Simulation summary

Task: estimate the RPBE//rev-vdW-DF2 result for adsorbed H atom on H-precovered Ru(10-15), precoverage 8.9 × 10¹⁴ cm⁻² (surface cell area 1.69 nm²) (remark: the same calculation in rev-vdW-DF2 missed its lab check on clean surfaces; the clean surface's cell may differ in width).
Answer: ΔΔE_ads vs. clean surface (positive = weaker binding) 0.21 eV

Q: What does r2SCAN+rVV10//rev-vdW-DF2 give for MoOCl3 adsorbed on Mo(110) precovered with 10.7 NH per nm² (1.12 nm² cell) (remark: the same calculation in rev-vdW-DF2 missed its lab check on clean surfaces; the layer rearranges into a higher form than its reference, and a lower one may exist; it may split as it lands; an adsorbed state may be short-lived)?
A: The ΔΔE_ads vs. clean surface (positive = weaker binding) is 2.64 eV.

Q: What does optB88-vdW//rev-vdW-DF2 give for Ir(hfac)(CO)2 adsorbed on Ir(211) precovered with 7.7 CO per nm² (1.82 nm² cell, hfac: hexafluoroacetylacetonate) (remark: the same calculation in rev-vdW-DF2 missed its lab check on clean surfaces; it may split as it lands; an adsorbed state may be short-lived)?
A: The ΔΔE_ads vs. clean surface (positive = weaker binding) is 2.70 eV.

Q: What does rev-vdW-DF2 give for NO on rhodium(111) with a Me-amd precoverage of 2.5 per nm² (1.57 nm² cell, Me-amd: N,N'-dimethylacetamidinate) (remark: this method missed its lab check on clean surfaces; the clean surface's cell may differ in width)?
A: The ΔΔE_ads vs. clean surface (positive = weaker binding) is -0.23 eV.